Calculated properties

According to r2SCAN with HSE06 band edges, a cesium-site vacancy in CsNa₈B₂₁O₃₆ (space group I-4, no. 82) (remark: further charges may be stable) has an acceptor ionization energy (-/0) of 2.12 eV and a (-/0) charge transition level below the CBM of 4.43 eV. According to HSE06, Nd on Zr's site in 1T-ZrS2 (space group P-3m1) (remark: 4f levels left out) has a (-/3+) charge transition level above the VBM of 0.34 eV and a (-/3+) charge transition level below the CBM of 1.38 eV. At the r2SCAN with HSE06 band edges level, As on O's site in YZnAsO (space group P4/nmm) shows a (0/+) charge transition level above the VBM of 0.83 eV, a donor ionization energy (0/+) of 0.97 eV, an acceptor ionization energy (-/0) of 1.13 eV and a (-/0) charge transition level below the CBM of 0.66 eV. At the HSE06 level, Mg on Cu's site in Cu2Al2Te3S (space group C2) shows a (-/+) charge transition level above the VBM of 1.86 eV and a (-/+) charge transition level below the CBM of 0.20 eV. At the r2SCAN with HSE06 band edges level, a hydrogen interstitial defect in Ba₂Ga₆O₁₁ (space group Pnnm, no. 58) shows a (-/+) charge transition level above the VBM of 3.47 eV and a (-/+) charge transition level below the CBM of 1.07 eV. According to HSE06, arsenic substituting for sulfur in 2H-gallium monosulfide has an acceptor ionization energy (-/0) of 0.59 eV and a (-/0) charge transition level below the CBM of 1.75 eV. According to r2SCAN with HSE06 band edges, tin substituting for indium in Cu₂ScInO₄ (space group P-3m1, no. 164) (remark: further charges may be stable) has a (0/+) charge transition level above the VBM of 2.04 eV and a donor ionization energy (0/+) of 0.07 eV. At the r2SCAN with HSE06 band edges level, a sulfur-site vacancy in orthorhombic silver indium disulfide (site 4a at 0.09 0.13 0.38) shows a (0/2+) charge transition level above the VBM of 0.54 eV and a (0/2+) charge transition level below the CBM of 1.07 eV. At the HSE06 level, Cl on O's site in Ba3Sc(CO3)F7 (space group Cmcm) (site 8g at 0.1 0.59 0.25) (remark: further charges may be stable) shows a (-/+) charge transition level above the VBM of 3.83 eV and a (-/+) charge transition level below the CBM of 3.31 eV. According to HSE06, Tm on Sr's site in SrCu2O2 (space group I41/amd) (remark: further charges may be stable; 4f levels left out) has a (-/+) charge transition level above the VBM of 3.14 eV and a (-/+) charge transition level below the CBM of 0.05 eV. At the r2SCAN+rVV10 with HSE06 band edges level, N on Te's site in Ba2CaTe3 (space group P-3m1) (site 2d at 1/3 2/3 0.86) shows a (+/2+) charge transition level above the VBM of 0.57 eV, a (+/2+) charge transition level below the CBM of 1.61 eV, a (0/+) charge transition level above the VBM of 0.59 eV, a donor ionization energy (0/+) of 1.59 eV, an acceptor ionization energy (-/0) of 1.03 eV and a (-/0) charge transition level below the CBM of 1.15 eV. At the HSE06 level, zirconium substituting for actinium in AcCl₃ (actinium(III) chloride) (space group P6₃/m, no. 176) shows a (0/+) charge transition level above the VBM of 3.34 eV, a donor ionization energy (0/+) of 3.03 eV, an acceptor ionization energy (-/0) of 4.99 eV, a (-/0) charge transition level below the CBM of 1.38 eV, a (2-/-) charge transition level above the VBM of 6.07 eV and a (2-/-) charge transition level below the CBM of 0.30 eV. At the r2SCAN with HSE06 band edges level, an oxygen-site vacancy in β-BaHf(PO₄)₂ (site 2d at 1/3 2/3 0.06) (remark: further charges may be stable; The perfect crystal gains by a distortion that a defect or a carrier set off in another calculation, so it is probably unstable at 0 K, and these numbers are for the undistorted form; From another starting structure this defect rearranged the whole cell, so a lower form exists, its energies are upper limits, and its levels may be wrong) shows a (+/2+) charge transition level above the VBM of 2.12 eV, a (+/2+) charge transition level below the CBM of 4.14 eV, a (0/+) charge transition level above the VBM of 2.76 eV and a donor ionization energy (0/+) of 3.50 eV. According to DD-RSH-CAM, a hydrogen interstitial defect in Ca₃Ga₂P₄ (space group C2/c, no. 15) has a (-/+) charge transition level above the VBM of 0.64 eV and a (-/+) charge transition level below the CBM of 1.19 eV. According to HSE06, a niobium-site vacancy in CuNb₁₃O₃₃ (space group C2/m, no. 12) (site 4i at 0.14 0 0.97) (remark: By its imaginary polar vibration the perfect crystal would distort at 0 K, and these numbers are for the undistorted form) has a (5-/4-) charge transition level above the VBM of 1.61 eV and a (5-/4-) charge transition level below the CBM of 0.36 eV. According to r2SCAN+rVV10 with HSE06 band edges, selenium substituting for bromine in Mg₂BrCl₃ (space group R-3m, no. 166) (remark: further charges may be stable) has a (+/3+) charge transition level above the VBM of 0.36 eV, a (+/3+) charge transition level below the CBM of 6.16 eV, a (0/+) charge transition level above the VBM of 1.30 eV, a donor ionization energy (0/+) of 5.22 eV, an acceptor ionization energy (-/0) of 2.63 eV and a (-/0) charge transition level below the CBM of 3.89 eV. At the HSE06 level, a hydrogen interstitial defect in WSeS (tungsten sulfide selenide) (space group P-3m1, no. 164) shows a (0/+) charge transition level above the VBM of 1.08 eV, a donor ionization energy (0/+) of 0.31 eV, an acceptor ionization energy (-/0) of 1.28 eV and a (-/0) charge transition level below the CBM of 0.11 eV. At the DD-RSH-CAM level, iron substituting for lithium in Li₅AlO₄ (pentalithium aluminate) (space group Pbca, no. 61) (site 8c at 0.17 0.62 0.61) shows a (+/2+) charge transition level above the VBM of 3.54 eV, a (+/2+) charge transition level below the CBM of 5.58 eV, a (0/+) charge transition level above the VBM of 7.20 eV, a donor ionization energy (0/+) of 1.92 eV, an acceptor ionization energy (-/0) of 9.06 eV and a (-/0) charge transition level below the CBM of 0.06 eV. According to HSE06, Ho on Pr's site in CsPrS2 (space group R-3m) (remark: 4f levels left out) has a (0/2+) charge transition level above the VBM of 0.32 eV and a (0/2+) charge transition level below the CBM of 2.69 eV. According to DD-RSH-CAM, carbon substituting for nitrogen in BaSi₂O₂N₂ (space group Pbcn, no. 60) has a (0/+) charge transition level above the VBM of 1.35 eV, a donor ionization energy (0/+) of 4.44 eV, an acceptor ionization energy (-/0) of 3.20 eV and a (-/0) charge transition level below the CBM of 2.59 eV. According to DD-RSH-CAM, a zirconium-on-strontium antisite defect in Sr₂Zr₇O₁₆ (space group R-3, no. 148) has a (0/2+) charge transition level above the VBM of 5.20 eV and a (0/2+) charge transition level below the CBM of 1.62 eV. According to r2SCAN with HSE06 band edges, a potassium-site vacancy in KNaSmTaO₅ (space group P4/nmm, no. 129) (remark: further charges may be stable; 4f levels left out) has an acceptor ionization energy (-/0) of 1.14 eV and a (-/0) charge transition level below the CBM of 3.94 eV. According to r2SCAN+rVV10 with HSE06 band edges, nitrogen substituting for tellurium in Cu₂ZnGeTe₄ (space group I-4, no. 82) has an acceptor ionization energy (-/0) of 0.02 eV and a (-/0) charge transition level below the CBM of 0.53 eV. According to DD-RSH-CAM, Se on Zn's site in Zn2SeS (space group P3m1) (site 1b at 1/3 2/3 0.48) (remark: further charges may be stable) has a (+/2+) charge transition level above the VBM of 0.55 eV, a (+/2+) charge transition level below the CBM of 2.73 eV, a (0/+) charge transition level above the VBM of 1.07 eV, a donor ionization energy (0/+) of 2.22 eV, a (2-/0) charge transition level above the VBM of 2.13 eV and a (2-/0) charge transition level below the CBM of 1.16 eV. According to HSE06, a nitrogen-site vacancy in C₂₀H₁₀BF₂N₃S₄ (space group P-1, no. 2) (site 2i at 0.26 0.86 0.28) has an acceptor ionization energy (-/0) of 1.02 eV and a (-/0) charge transition level below the CBM of 1.37 eV. At the r2SCAN with HSE06 band edges level, sulfur substituting for chlorine in Ca₂VO₄Cl (space group Pbcm, no. 57) shows a (2+/3+) charge transition level above the VBM of 0.71 eV, a (2+/3+) charge transition level below the CBM of 4.22 eV, a (+/2+) charge transition level above the VBM of 1.06 eV, a (+/2+) charge transition level below the CBM of 3.87 eV, a (0/+) charge transition level above the VBM of 1.75 eV and a donor ionization energy (0/+) of 3.19 eV. At the r2SCAN with HSE06 band edges level, zirconium substituting for scandium in rock salt scandium(III) nitride (space group Fm-3m, no. 225) (remark: further charges may be stable; Its formation energy is below zero at every Fermi level, so either the crystal takes up this defect in bulk, or a competing phase that would limit it isn't listed) shows a (0/+) charge transition level above the VBM of 0.92 eV and a donor ionization energy (0/+) of 0.00 eV. At the r2SCAN with HSE06 band edges level, titanium substituting for aluminum in Al₂SiO₅ (space group Pnnm, no. 58) (site 4e at 0 0 0.24) shows a (0/+) charge transition level above the VBM of 3.95 eV, a donor ionization energy (0/+) of 2.88 eV, an acceptor ionization energy (-/0) of 6.01 eV and a (-/0) charge transition level below the CBM of 0.82 eV. At the HSE06 level, an yttrium-site vacancy in YBiSe₃ (space group P2₁/m, no. 11) (remark: further charges may be stable) shows a (-/+) charge transition level above the VBM of 0.62 eV, a (-/+) charge transition level below the CBM of 1.30 eV, a (3-/-) charge transition level above the VBM of 0.73 eV and a (3-/-) charge transition level below the CBM of 1.19 eV. According to r2SCAN with HSE06 band edges, Al vacancy in ZnAl2O4 spinel (space group Fd-3m) has a (3-/2-) charge transition level above the VBM of 2.97 eV and a (3-/2-) charge transition level below the CBM of 3.01 eV. According to HSE06, F on S's site in β-GeS2 (space group P21/c) (site 4e at 0.22 0.04 0.38) (remark: further charges may be stable) has a (-/+) charge transition level above the VBM of 2.06 eV and a (-/+) charge transition level below the CBM of 1.41 eV. According to DD-RSH-CAM, P vacancy in Mg2SnSiP4 (space group I-4) has an acceptor ionization energy (-/0) of 1.70 eV and a (-/0) charge transition level below the CBM of 0.80 eV.